Q: What does PET-OMat-S (machine-learned potential) give for tetragonal Sc8Co3Au3Cu2 in I4/mmm, #139?
A: The compression modulus is 99 GPa.